First-principles data

RuCoNiAl in I-4m2, No. 119 | PBEsol | ΔE_f -0.2 eV atom⁻¹
Sc2Bi2Sb2Te9 in Cm, No. 8, 2D sheet, 1 layer | rVV10 | electron affinity 4.4 eV
MgI2 (magnesium diiodide) in P3m1, No. 156, 2D sheet, 2 layers | GAM | hole effective mass (harmonic mean over directions) 0.713 m₀
CaScCuSe3 (010) in P21/m, No. 11, 7.7 Å film | r²SCAN | ionization potential 5.2 eV
Li2ZnSi (0001) in P63/mmc, No. 194, 12.2 Å film | MS-PBEl (remark: doubtful: it includes the strain energy of another functional's geometry) | specific surface energy 0.4 J/m2
Hf2TiInN in P4/mmm, No. 123, neutral antisite In on the Ti sublattice, 30-atom cell | r²SCAN | computed occupied-unoccupied gap 0.000 eV
TcP3 in Pnma, (010) surface, 4.6 Å film | HISS | ionization potential 4.7 eV
YB2C in Pbam | LDA | DOS within ~0.4 eV of E_F 0.210 states/eV per atom
Y2Zr2O7 (yttrium zirconate) in C2/m, No. 12, substitutional N impurity at the O site (4-fold site), 1 in 21 | DD-RSH-CAM | computed occupied-unoccupied gap 4.280 eV | net magnetic moment of the simulation cell (spin only) 1 μB | largest local magnetic moment (spin contribution) 0.742 μB
VWSn (110) in I4/mmm, No. 139, 6.7 Å film | PBEsol | work function φ 4.7 eV
Cd7S4Se3 in R3m, No. 160, neutral vacancy on the Cd sublattice (site 3 of 7), 42-atom cell, from the pure elements | r²SCAN | E_form 4.5 eV
Ti2VSi2 in P4/mbm, As substituting for Si, 1 in 12 | r²SCAN | lattice parameter along the a axis 6.448 angstrom | unit cell dimension c 3.492 angstrom | mean distance between the dopant and its 9 nearest neighbours 2.576 angstrom | relative variation of the volume per atom 0.379 %
MgZn3O4 (100) in I4/mmm, No. 139, 10.6 Å film | rigid-ion Morse (force field) | specific surface energy 1.0 J/m2
Sn2TeS6 in P-31m, sheet, 4 layers | HSE06+D3 | cleavage energy 0.2 J/m2
CoPd3 (100) in I4/mmm, No. 139, 7.6 Å film | LDA | work function φ 5.4 eV
La6IrTe2 in P-62m, No. 189 | HSE06 | computed VBM–CBM gap 0.0 eV